rev-vdW-DF2//r2SCAN+rVV10 run on clean TiN(100) surface, reaction RuO4 → RuO3* + O* at a full inhibitor layer of 1-hexyne (bound by BuCCH → C6H9* + ½ H2; 5.6 per nm²), supercell area of 1.78 nm² (remark: not checked against measurements; a surface atom is drawn up, over an unknown barrier; the inhibitors move aside, over an unknown barrier; the top may be a constrained point on the way into the layer; the top of the way in, as none of the reaction's own was located) finished: apparent barrier (transition state vs. separated reactants) = -0.34 eV, ΔE_TS = E_TS(with inhibitor) − E_TS(without inhibitor), best site on each surface = 5.27 eV
optB88-vdW//r2SCAN+rVV10 run on bare copper(111), reaction Ru(tmm)(CO)3 → Ru(CO)3* + tmm* (Ru(tmm)(CO)3 = tricarbonyl(trimethylenemethane)ruthenium) at a full inhibitor layer of 2,2,6,6-tetramethyl-3,5-heptanedione (enol) (bound by Hthd → C11H19O2* + ½ H2; 1.3 per nm²), supercell area of 1.48 nm² (remark: not checked against measurements; a higher saddle may lie on the way; from a constrained structure, not a true saddle; the inhibitors move aside, over an unknown barrier; the top may be a constrained point on the way into the layer) finished: apparent barrier (transition state vs. separated reactants) = 0.24 eV, ΔE_TS = E_TS(with inhibitor) − E_TS(without inhibitor), best site on each surface = 0.35 eV
rev-vdW-DF2//r2SCAN+rVV10 run on Ru(0001), with a quarter layer of O in hcp hollows (2×2), reaction MoCl5 → MoCl4* + Cl* at a full inhibitor layer of (dimethylamino)trimethylsilane (bound by SiMe3(NMe2) → SiC3H9* + C2H6N*; 1.1 per nm²), 1.76 nm² cell (remark: not checked against measurements; the inhibitors move aside, over an unknown barrier) finished: apparent barrier (transition state vs. separated reactants) = -3.13 eV, activation energy from the adsorbed state = 0.39 eV, ΔE_TS = E_TS(with inhibitor) − E_TS(without inhibitor), best site on each surface = 0.35 eV, ΔE, separated reactants → adsorbed products = -3.90 eV
optB88-vdW//r2SCAN+rVV10 run on bare molybdenum(110), reaction C4H9S* + H2 → BuSH + H* at a full inhibitor layer of butanethiol (bound by BuSH → C4H9S* + ½ H2; 5.9 per nm²), supercell area of 1.54 nm² (remark: r2SCAN+rVV10 missed its lab check on layers' densities and losses; a higher saddle may lie on the way) finished: apparent barrier (transition state vs. separated reactants) = 0.86 eV